MoBi15As8S12 (P3m1); r2SCAN+rVV10; mass density: 7.54 g/cc; decomposition energy (negative if stable): 118 meV atom⁻¹; E_coh: 3.13 eV atom⁻¹
NiCo3Ge6Te6 (R-3); r2SCAN meta-GGA; E_f: -0.13 eV atom⁻¹
Co3Si (Cmmm); r2SCAN meta-GGA; mass density: 7.99 g/cc; decomposition energy (negative if stable): 23 meV atom⁻¹; E_coh: 4.93 eV atom⁻¹; N(EF): 0.58 per eV per atom
arsenic pentoxide (Pnma); HSE06 hybrid DFT; calculated lowest direct bandgap: 3.67 eV; calculated Eg^SOC: 3.31 eV
K3NaNi4Si4O14 (P312), (10-10) surface; r2SCAN+U; surface energy σ: 0.71 J/m2
(100) OsW5NbTa2 surface (C2/m); r2SCAN meta-GGA; surface energy σ: 3.21 J/m2
Mn2CaO4 (P-6); r2SCAN+U; E_f: -2.37 eV atom⁻¹
InY3Se6 (Pnnm); r2SCAN meta-GGA; mass density: 5.81 g/cc; decomposition energy (negative if stable): 32 meV atom⁻¹; E_coh: 4.78 eV atom⁻¹
V10BaO15 (Cmce); r2SCAN+U (remark: the magnetic order is undecided); max. atomic moment: 1.75 Bohr magnetons; magnetisation μ0M: 0.00 T; E(lowest non-FM order) − E(FM): -58 meV per magnetic atom
Ag2Hg2SiSeS4 (P21); r2SCAN meta-GGA; shallow-donor binding energy in the hydrogenic effective-mass approximation: 10.5 meV; donor Bohr radius: 45.8 Å; total (electronic + ionic) dielectric constant ε0 for screening of a point charge: 15.0
Al12K3O4N10 (P-42m); r2SCAN meta-GGA; magnetic moment: 0.00 Bohr magnetons per atom
(10-11) ZnCuLiTe2 surface (R3m); r2SCAN meta-GGA; surface energy σ: 0.26 J/m2
WSrBaO5 (Pnma); HSE06 hybrid DFT; calculated E_gap: 4.23 eV
K2ZnP2O7 (P42/mnm); r2SCAN meta-GGA; E_f: -2.39 eV atom⁻¹
LiNaO (Pnma); r2SCAN meta-GGA; K0: 46 GPa
WNb35N18 (Cm); r2SCAN meta-GGA; K0: 272 GPa
sodium germanate (Cmc21); HSE06 hybrid DFT; calculated E_gap: 4.92 eV
(101) LiSi2BO6 surface (I-42d); r2SCAN meta-GGA; surface energy σ: 1.15 J/m2
Nb2Ti3N6 (P-3m1); r2SCAN meta-GGA; mean atomic volume: 9.9 A^3/atom
La3NaGeS3 (I4132); r2SCAN+rVV10; mean atomic volume: 26.9 A^3/atom
Mg15Hf16WN32 (Pmm2); r2SCAN meta-GGA; mass density: 9.02 g/cc; decomposition energy (negative if stable): 23 meV atom⁻¹; E_coh: 6.15 eV atom⁻¹
Au2Pt3Ru2 (Pnma); r2SCAN meta-GGA; mean atomic volume: 15.4 A^3/atom
(10-11) Sc2GeN surface (P63/mmc); r2SCAN meta-GGA; surface energy σ: 1.50 J/m2
KPb5LuO12 (C2/m); r2SCAN+rVV10; modulus of rigidity (G): 27 GPa; Young's modulus E: 71 GPa
GaAlO3 (Pna21); r2SCAN+rVV10; E_f: -2.73 eV atom⁻¹
(102) Cu2Gd4O surface (I4/mmm); r2SCAN meta-GGA; surface energy σ: 1.03 J/m2
(0001) Sn9Sb6OSe2 surface (P31m); r2SCAN meta-GGA; surface energy σ: 0.07 J/m2
Zr6CsSe8 (P-3); r2SCAN meta-GGA; E_f: -1.58 eV atom⁻¹
scandium(III) telluride (C2/m); r2SCAN+rVV10; E_f: -1.39 eV atom⁻¹
LiAlTeSe (Pna21); HSE06+D3; calculated lowest direct bandgap: 3.64 eV; calculated Eg^SOC: 3.37 eV; mass density: 4.03 g/cc; decomposition energy (negative if stable): 12 meV atom⁻¹
TlVMoO6 (P-1), (001) surface; DFT (PBEsol); surface energy σ: 0.12 J/m2
CuYBaTe3 (Cmcm); HSE06 hybrid DFT; calculated lowest direct bandgap: 1.52 eV; calculated Eg^SOC: 0.95 eV